First-principles data

[r2SCAN] AcAl2 in Fd-3m, (100) surface: surface energy = 1.1 J/m2
[r2SCAN] V3WRe5Al in P4mm, (105) surface: surface energy = 3.3 J/m2
[PBEsol] BaLaPd4GeSi3 in P4/nmm, (001) surface, another cut: surface energy = 0.9 J/m2
[r2SCAN] KGaAs2O7 in P-1, (1-10) surface (remark: perhaps lowered by a distortion): surface energy = 0.6 J/m2